Simulation summary

YMn3Zn9 in C2/m, monoclinic was studied in HISS (remark: not the ground state), where its density of states within about 0.4 eV of the Fermi level equals 0.311 states/eV per atom, its spin polarisation near the Fermi level equals -4.31 % and its largest spin moment on one atom equals 4.201 μB.
Fe2Ni9Pb in P4/mmm, tetragonal (using the Fe2Ni9Ge cell parameters) was studied in hybrid DFT (HSE06), where its density of states within about 0.4 eV of the Fermi level equals 0.263 states/eV per atom, its spin polarisation near the Fermi level equals -12.09 % and its largest spin moment on one atom equals 3.504 μB.
Within DFT (PBEsol), YFe4Cu3O12 in Im-3, cubic (↑↑↓↓) is found to have a density of states within about 0.4 eV of the Fermi level of 0.641 states/eV per atom and an energy relative to the parallel start of 32.65 meV per Fe atom.
FeCo10Ni in Pmm2, orthorhombic (at a pressure of 15 GPa) was studied in hybrid DFT (HSE06), where its density of states within about 0.4 eV of the Fermi level equals 0.334 states/eV per atom, its spin polarisation near the Fermi level equals -39.79 % and its largest spin moment on one atom equals 3.169 μB.
Sn6Pb5Si5 in P3m1, trigonal was studied in DFT (PBEsol), where its density of states within about 0.4 eV of the Fermi level equals 0.269 states/eV per atom.
In4Sn4Bi3Sb in P-43m, cubic (at a pressure of 1.5 GPa) was studied in hybrid DFT (HSE06) (remark: doubtful), where its density of states within about 0.4 eV of the Fermi level equals 0.234 states/eV per atom.
Within hybrid DFT (HSE06), PdSn3P4 in Amm2, orthorhombic is found to have a density of states within about 0.4 eV of the Fermi level of 0.195 states/eV per atom.
Within DFT (r2SCAN), CoCu3 in Pm-3m, cubic (↑↑↓↓) is found to have a density of states within about 0.4 eV of the Fermi level of 0.476 states/eV per atom and a largest spin moment on one atom of 1.865 μB.
Within DFT (r2SCAN), ordered HfTaS2.5Se1.5 in P3m1, trigonal (at a pressure of 6 GPa) is found to have a density of states within about 0.4 eV of the Fermi level of 0.317 states/eV per atom.
Within DFT (r2SCAN), Cr3Pt13 in Amm2, orthorhombic (using the Cr3Ir13 cell parameters) is found to have a density of states within about 0.4 eV of the Fermi level of 0.966 states/eV per atom, a spin polarisation near the Fermi level of 44.62 % and a largest spin moment on one atom of 2.947 μB.
Within DFT (LDA), Sr2AgHgBi2 in P3m1 (+0.75% biaxial strain in the (0001) plane) is found to have a density of states within about 0.4 eV of the Fermi level of 0.276 states/eV per atom.
Within SCAN, Sn4S2OSe3Te2 in Pm (+2.4% biaxial strain in the (001) plane) is found to have a density of states within about 0.4 eV of the Fermi level of 0.198 states/eV per atom.
Within DFT (LDA), TiNb3Se8 in P-3m1, trigonal is found to have a density of states within about 0.4 eV of the Fermi level of 0.519 states/eV per atom.
Within DFT (r2SCAN), Ni7Ge2Si2 in P3m1, trigonal (at a pressure of 6 GPa) is found to have a density of states within about 0.4 eV of the Fermi level of 0.480 states/eV per atom.
TaNiPt in C2/m was studied in MS2 (remark: doubtful: the average over energy may be far from the value at the Fermi level itself, and can even change the other way), where its density of states within about 0.4 eV of the Fermi level equals 0.457 states/eV per atom.
Within DFT (PBEsol), MoFeIrPb in R3m, rhombohedral (using the MoFeIrGe cell parameters) is found to have a density of states within about 0.4 eV of the Fermi level of 1.046 states/eV per atom and a largest spin moment on one atom of 2.072 μB.
InGa2Sb3N6 in Amm2, orthorhombic was studied in DFT (PBEsol), where its density of states within about 0.4 eV of the Fermi level equals 0.175 states/eV per atom.
Within BEEF-vdW, Sc12AlSn3 in P4/mmm, tetragonal is found to have a density of states within about 0.4 eV of the Fermi level of 1.540 states/eV per atom.
Within WC, silver gallium ditelluride in Amm2, orthorhombic (using the AgAlTe2 cell parameters) is found to have a density of states within about 0.4 eV of the Fermi level of 0.282 states/eV per atom.
Within DFT (PBEsol), Sn5Se7 in C2/m, monoclinic (remark: doubtful: the average over energy may be far from the value at the Fermi level itself, and can even change the other way) is found to have a density of states within about 0.4 eV of the Fermi level of 0.315 states/eV per atom.
Within vdW-DF-C09, La3Ni2N6 in I4/mmm, tetragonal (at a pressure of 1.5 GPa) (remark: doubtful: the average over energy may be far from the value at the Fermi level itself, and can even change the other way) is found to have a density of states within about 0.4 eV of the Fermi level of 0.673 states/eV per atom.
Within r2SCAN+SOC, Sr2Ni2SnSi3 in Cm is found to have a density of states within about 0.4 eV of the Fermi level of 0.418 states/eV per atom.
Nb6Mo5Ti in Immm, orthorhombic was studied in SOGGA11, where its density of states within about 0.4 eV of the Fermi level equals 0.890 states/eV per atom.
NbW2MoS8 in Pmm2 (+3.6% shear strain between [001] and [100]) was studied in GFN1-xTB (tight binding), where its density of states within about 0.4 eV of the Fermi level equals 0.390 states/eV per atom, its energy relative to the unstrained cell equals 4.404 meV/atom and its shear stress equals 2.312 GPa.
Within vdW-DF3-opt2, Hf4GaO8 in F-43m, cubic (under biaxial strain of -0.5% in the (001) plane) is found to have a density of states within about 0.4 eV of the Fermi level of 0.231 states/eV per atom.
Ta2Nb2Cr6CoNi in P2/m, monoclinic was studied in hybrid DFT (HSE06), where its density of states within about 0.4 eV of the Fermi level equals 0.803 states/eV per atom.
Nb3VS8 in P-6m2, hexagonal was studied in HSE06+D3(BJ), where its density of states within about 0.4 eV of the Fermi level equals 0.237 states/eV per atom, its spin polarisation near the Fermi level equals -51.41 % and its largest spin moment on one atom equals 1.144 μB.
PbNb6S16 in Amm2, orthorhombic (at a pressure of 2 GPa) was studied in DFT (r2SCAN), where its density of states within about 0.4 eV of the Fermi level equals 0.266 states/eV per atom.
Pd9Ni2Se in P4/mmm, tetragonal was studied in DFT (r2SCAN), where its density of states within about 0.4 eV of the Fermi level equals 1.170 states/eV per atom, its spin polarisation near the Fermi level equals -43.44 % and its largest spin moment on one atom equals 0.988 μB.
Ni6CoSi7 in P4/mmm, tetragonal (under biaxial strain of -0.5% in the (100) plane) was studied in DFT (r2SCAN), where its density of states within about 0.4 eV of the Fermi level equals 0.332 states/eV per atom, its energy relative to the unstrained cell equals 0.210 meV/atom and its mean in-plane stress, positive in tension equals -0.538 GPa.
Ni4PdAgIn6 in P2/m, monoclinic was studied in DFT (r2SCAN), where its density of states within about 0.4 eV of the Fermi level equals 0.459 states/eV per atom.
Within DFT (LDA), IrPd2NiSi4 in Pm, monoclinic is found to have a density of states within about 0.4 eV of the Fermi level of 0.252 states/eV per atom.